First-principles data

Q: What does DFT (r2SCAN) give for Y4AgGa3 (P4/mmm)?
A: The volume per atom is 23.1 Å3/atom.

Q: What does DFT (r2SCAN) give for Sm-type Dy?
A: The N(EF) is 0.78 per eV per atom.